Simulation summary

compound & symmetry & case & theory & result \\
\hline
petedunnite (CaZnSi$_2$O$_6$) & - & temp. 300 K & r²SCAN & frequency at 50% cumulative lattice thermal conductivity for 100 nm grains 114 1/cm; frequency at 90% cumulative lattice thermal conductivity for 100 nm grains 421 1/cm \\
SrCr$_2$As$_2$ & I4/mmm & - & r²SCAN & mean on-site force constant Φ$_{ii}$ of Sr 52 N/m; mean on-site force constant Φ$_{ii}$ of Cr 123 N/m; mean on-site force constant Φ$_{ii}$ of As 126 N/m \\